Q: What does HSE06 on r2SCAN+rVV10 geometries give for a vertical heterostructure of bottom WSe2 (AbA), middle MoSe2 (BcB) and top WSe2 (CbC) monolayers (stacking sequence read from the bottom up, capital letters denote anions, lattice-matched by strain) (remark: not checked against measurements)?
A: The fraction of the CBM state localized on layer 2 from the bottom is 100 % and the fraction of the CBM state localized on layer 3 from the bottom is 0.00 %.

Task: estimate the HSE06 on r2SCAN+rVV10 geometries result for MoS2 (bottom)/MoS2 (middle)/WS2 (top) in AbA CaC AbA registry (stacking sequence read from the bottom up, capital letters denote anions, lattice-matched by strain) (remark: not checked against measurements).
Answer: fraction of the CBM state localized on layer 2 from the bottom 100 % and fraction of the CBM state localized on layer 3 from the bottom 0.00 %

Q: What does r2SCAN+rVV10 give for a 3-layer stack of GaSe in AbbA BccB AbbA stacking (stacking sequence read from the bottom up, capital letters denote anions) (remark: not checked against measurements)?
A: The fraction of the CBM state localized on layer 2 from the bottom is 41 % and the fraction of the CBM state localized on layer 3 from the bottom is 29 %.

Q: What does HSE06 on r2SCAN+rVV10 geometries give for 3-layer H-phase MoTe2 with the stacking sequence AbA-BaB-AbA (stacking sequence read from the bottom up, capital letters denote anions) (remark: not checked against measurements)?
A: The fraction of the CBM state localized on layer 2 from the bottom is 50 % and the fraction of the CBM state localized on layer 3 from the bottom is 25 %.